Simulation summary

Within LAK on r2SCAN geometries, an In atom (bonded to 5 O; to 6 O without the defect; 2.36 Å from the defect) at an O vacancy (charge 0; the missing O was bonded to 3 In and 1 Zn; nearest metals In at 1.6 Å, In at 2.1 Å, In at 2.4 Å, Zn at 2.7 Å and In at 3.7 Å) in amorphous In-Zn oxide (In:Zn = 2:1) (remark: such values missed their lab check, which had only other elements; a learned potential made the glass; it may ionize in a larger cell) is found to have a quadrupole coupling C_Q of ¹¹⁵In of 225 MHz.

An In atom (with a share of the trapped electrons; neighbours O at 2.08, 2.21, 2.22 and 2.32 Å; nearest metal Zn at 2.71 Å; 2.45 Å from the defect) at an O vacancy holding one H (charge -1; as H on metal; the missing O was bonded to 2 In and 1 Ga; nearest metals Ga at 2.0 Å, In at 2.4 Å, In at 2.4 Å, Zn at 3.1 Å and Ga at 3.1 Å) in non-crystalline In–Ga–Zn oxide with [In]:[Ga]:[Zn] = 2:1:3 was studied in DFT-r2SCAN (remark: such values missed their lab check, which had only other elements; a learned potential made the glass; it may ionize in a larger cell; metals trap two of the electrons, and in HSE06 such forms are almost never as stable as charge +1; includes a lasting rearrangement of the glass), where its quadrupole coupling C_Q of ¹¹⁵In equals -158 MHz and its field-gradient asymmetry η equals 0.70.

An In atom (bonded to 5 O; to 6 O without the defect; 2.58 Å from the defect) at an O vacancy holding one H (charge +1; as H on metal; the missing O was bonded to 2 In and 1 Ga; nearest metals Ga at 1.9 Å, In at 2.3 Å, In at 2.6 Å, In at 3.2 Å and In at 3.4 Å) in non-crystalline In-Ga oxide of metal composition In:Ga = 2:1 was studied in DFT-r2SCAN (remark: such values missed their lab check, which had only other elements; a learned potential made the glass; the sign means little, as η is near 1), where its quadrupole coupling C_Q of ¹¹⁵In equals 197 MHz and its field-gradient asymmetry η equals 0.93.

An In atom (bonded to 6 O; 3.19 Å from the defect) at an O vacancy holding two H (charge +2; as one H on metal and a hydroxyl; the missing O was bonded to 1 In and 2 Ga; nearest metals Ga at 1.9 Å, In at 2.2 Å, Ga at 2.5 Å, Ga at 2.8 Å and Ga at 3.6 Å) in non-crystalline In-Ga oxide of metal composition In:Ga = 1:2 was studied in DFT-r2SCAN (remark: such values missed their lab check, which had only other elements; a learned potential made the glass), where its quadrupole coupling C_Q of ¹¹⁵In equals -254 MHz and its field-gradient asymmetry η equals 0.53.

An In atom (bonded to 4 O and 1 H; to 5 O without the defect; 1.92 Å from the defect) at an O vacancy with one H 3.2 Å away (charge -1; as H on metal; the missing O was bonded to 3 In and 1 Ga; the metals nearest to the vacant site are Zn at 1.4 Å, In at 1.8 Å, In at 2.3 Å, Ga at 3.0 Å and Ga at 3.5 Å) in amorphous InGaZnO4 of low density (5.53 g/cm³) was studied in LAK on r2SCAN geometries (remark: such values missed their lab check, which had only other elements; a learned potential made the glass; metals trap two of the electrons, and in HSE06 such forms are almost never as stable as charge +1; includes a lasting rearrangement of the glass; the sign means little, as η is near 1), where its quadrupole coupling C_Q of ¹¹⁵In equals 233 MHz.

Within LAK on r2SCAN geometries, an In atom (bonded to 6 O at 2.10 to 2.29 Å) in non-crystalline In–Ga–Zn oxide with [In]:[Ga]:[Zn] = 1:1:2 (defect-free quenched configuration #8) (remark: such values missed their lab check, which had only other elements; a learned potential made the glass) is found to have a quadrupole coupling C_Q of ¹¹⁵In of -152 MHz.

Within DFT-r2SCAN, an In atom (bonded to 6 O; 3.89 Å from the defect) at interstitial H (charge -1; as H on metal; nearest metals Zn at 1.6 Å, Zn at 1.8 Å, In at 2.6 Å, Ga at 3.1 Å and Ga at 3.4 Å) in amorphous In-Ga-Zn oxide (In:Ga:Zn = 2:3:1) (remark: such values missed their lab check, which had only other elements; a learned potential made the glass; usually not the lowest form at this charge; includes a lasting rearrangement of the glass) is found to have a quadrupole coupling C_Q of ¹¹⁵In of -90 MHz and a field-gradient asymmetry η of 0.76.

Within LAK on r2SCAN geometries, an In atom (bonded to 5 O; 2.87 Å from the defect) at an O vacancy (charge 0; the missing O was bonded to 3 In and 1 Zn; nearest metals In at 2.1 Å, In at 2.1 Å, Zn at 2.6 Å, In at 2.9 Å and Zn at 3.7 Å) in non-crystalline In–Ga–Zn oxide with [In]:[Ga]:[Zn] = 10:1:1 (remark: such values missed their lab check, which had only other elements; a learned potential made the glass) is found to have a quadrupole coupling C_Q of ¹¹⁵In of -359 MHz.